DFT results

r²SCAN+SOC run on AuInSb (110) surface (space group #216), 11.8 Å thick film finished: electron work function = 4.41 eV
DFT (r2SCAN) run on MgYAl4 (100) surface (space group #71), 6.7 Å thick film finished: electron work function = 4.17 eV
rVV10 run on Co2NiTe6 (space group #162), atomically thin sheet, N = 2 layers finished: electron work function = 4.88 eV
DFT-PBEsol run on CaLaCo4Ge4 (101) surface (space group #123), 11.1 Å thick film finished: electron work function = 4.38 eV
hybrid DFT (HSE06) run on Ag8Sn (001) surface (space group #139), 8.1 Å thick film (remark: doubtful) finished: electron work function = 4.29 eV
DFT (LDA) run on TiNi2Ga (110) surface (space group #123), 6.4 Å thick film finished: electron work function = 4.38 eV
DFT-PBEsol run on Ag2GaAl6 (space group C2/m), (100) surface, 4.2 Å film finished: electron work function = 4.40 eV
BEEF-vdW run on HfAu5 (100) surface (space group #12), 4.4 Å thick film finished: electron work function = 4.97 eV
DFT-PBEsol run on Zr2Ge, (100) surface slab, approximately 8 Å thick finished: electron work function = 3.63 eV
DFT (r2SCAN) run on PtPdTe3S, atomically thin sheet (remark: doubtful) finished: electron work function = 4.32 eV
r²SCAN+SOC run on Ba3Pd2Zn4 (110) surface (space group #12), 8.3 Å thick film finished: electron work function = 2.76 eV
DFT (LDA) run on Zr2TiZn3 (101) surface (space group #123), 9.2 Å thick film finished: electron work function = 4.07 eV
hybrid DFT (HSE06) run on Ta2WMn, (100) surface slab, parent-cubic {110} orientation, thickness of about 9 Å, with replacement of the outermost manganese by iron finished: electron work function = 4.75 eV
DFT (r2SCAN) run on LuCo2Ge2 (100) surface (space group #139), 5.8 Å thick film finished: electron work function = 4.29 eV
DFT (LDA) run on TiV (001) surface (space group #129), 6.4 Å thick film finished: electron work function = 3.66 eV
HSE12s run on Fe4Pt2Pd3 (001) surface (space group #12), 15.3 Å thick film finished: electron work function = 4.10 eV
DFT-PBEsol run on Mn2AgAl3 (101) surface (space group #123), 10.7 Å thick film finished: electron work function = 4.10 eV
WC run on SrLaAu3 (space group Cmcm), (001) surface, 6.9 Å film finished: electron work function = 2.66 eV
hybrid DFT (HSE06) run on Ca2Pt2Cd (space group Immm), (010) surface, 8.7 Å film (remark: doubtful) finished: electron work function = 3.27 eV
BLYP run on CaCu2Zn2 (100) surface (space group #139), 8.2 Å thick film finished: electron work function = 2.67 eV
vdW-DF-cx run on palladium monotelluride (PdTe) (space group #160), (11-20) surface plane, 5.5 Å thick film finished: electron work function = 4.81 eV
hybrid DFT (HSE06) run on Ba2NiCu (11-20) surface (space group #160), 6.4 Å thick film finished: electron work function = 2.46 eV
DFT (r2SCAN) run on BaMg2AuAg (100) surface (space group #107), 8.9 Å thick film finished: electron work function = 3.25 eV
MS-PBEl run on YScPd2 (space group P4/mmm), (110) surface, 4.7 Å film finished: electron work function = 3.03 eV
DFT (r2SCAN) run on NiAgCu5 (11-20) surface (space group #160), 5.2 Å thick film finished: electron work function = 4.33 eV
r²SCAN+SOC run on PdAsS (001) surface (space group #198), 5.9 Å thick film finished: electron work function = 5.17 eV
DFT-PBEsol run on Ta3WMo (010) surface (space group #12), 6.8 Å thick film finished: electron work function = 4.81 eV
HSE12s run on Sc2O (001) surface (space group #141), 12.0 Å thick film finished: electron work function = 3.22 eV
HISS run on Nb2Pt (space group I4/mcm), (101) surface, 8.0 Å film finished: electron work function = 4.30 eV
HLE16 run on Nb2Co2GaSb (110) surface (space group #122), 6.1 Å thick film finished: electron work function = 4.40 eV
DFT (LDA) run on SnGeSe3 (space group #162), atomically thin sheet, N = 2 layers finished: electron work function = 5.34 eV
DFT (r2SCAN) run on Ti3In (100) surface (space group #139), 8.0 Å thick film finished: electron work function = 3.99 eV